Simulation summary

Calculations on the F–La complex (F_O–La_Zr) in baddeleyite (ZrO2) (charge +1, spin 1/2, on the O site with 3 Zr at a mean 2.09 Å, about C1 symmetry, nucleus: Zr with 7 O at 2.02 to 2.37 Å, 2.12 Å from the atom with the most spin) with PBEsol on HSE06 geometries (remark: a lower, rearranged state exists) yield a quadrupole coupling eQVzz/h of ⁹¹Zr of -45.2 MHz and a net spin on the atom (in its Voronoi cell) of -0.010 electrons.
Calculations on the N–vacancy complex (N_O–V_O) in zircon (ZrSiO4) (charge 0, spin 1/2, about Cs symmetry, nucleus: Zr with 6 O at 2.07 to 2.27 Å and 1 N at 2.12 Å, 3.06 Å from the atom with the most spin) with PBEsol on HSE06 geometries (remark: this charge is never the stable one) yield a quadrupole coupling eQVzz/h of ⁹¹Zr of -41.5 MHz and a net spin on the atom (in its Voronoi cell) of 0.055 electrons.
With PBEsol on HSE06 geometries, we obtain for Al on Zr's site next to Sc on Hf's site in HfZrO4 [Pc] (polar orthorhombic phase, Hf and Zr in alternate (001) planes, charge -1, spin 1/2, about C1 symmetry, nucleus: Zr with 7 O at 2.03 to 2.31 Å, 4.72 Å from the atom with the most spin) (remark: this charge is never the stable one) a quadrupole coupling eQVzz/h of ⁹¹Zr of 24.1 MHz and a net spin on the atom (in its Voronoi cell) of 0.001 electrons.